First-principles data

the gas-phase dissociative ionization e⁻ + PMe3 → PMe2⁺ + CH3 + 2 e⁻ by B2GP-PLYP-D3(BJ)//ωB97X-D3(BJ) (remark: not checked against measurements) => 0 K thermochemical threshold energy 10.93 eV
gas-phase dissociative electron attachment e⁻ + RhCp(CO)(CNMe) → RhCp(CO) + CNMe⁻ (as loosely held pieces), CNMe: methyl isocyanide by r2SCAN-D4//ωB97X-D3(BJ) (remark: not checked against measurements; a ground state's spin is unsure) => 0 K thermochemical threshold energy 2.69 eV
ion-pair channel e⁻ + Hf(SiH3)4(g) → Hf(SiH3)3⁺(g, rearranged) + SiH3⁻(g) + e⁻ by r2SCAN-D4//ωB97X-D3(BJ) (remark: not checked against measurements) => 0 K thermochemical threshold energy 7.81 eV
Cl⁻ formation from gaseous SiHClBr by electron-induced ion-pair dissociation, leaving SiHBr⁺ by ωB97M-V//ωB97X-D3(BJ) (remark: not checked against measurements) => 0 K thermochemical threshold energy 8.66 eV